DFT results

zinc-blende AsGa [F-43m, #216], Sn_Ga defect, charge state +1
functional: GGA-PBEsol
tin–arsenic distance for the 4 closest arsenic neighbors: 2.60 Å
Sn–As stretching force constant for the 4 nearest As neighbors: 6.6 eV/Å²

cubic AlAs, Sn_Al defect, charge state +1
functional: GGA-PBEsol
tin–arsenic distance for the 4 closest arsenic neighbors: 2.60 Å
Sn–As stretching force constant for the 4 nearest As neighbors: 6.4 eV/Å²